Computed values

cubic SrI2 (strontium diiodide) (space group Fm-3m, No. 225) by GGA-PBE => a-axis length 8.047 angstrom
trigonal Sn2GeSi (space group P3m1, No. 156), Sb at the Si position (next to 4 Sn), site fraction 1/8 by r2SCAN meta-GGA => a-axis length 4.317 angstrom, c lattice constant 14.20 angstrom, mean distance between the dopant and its 4 nearest neighbours 2.838 angstrom, atomic volume change ΔΩ/Ω_0 2.292 %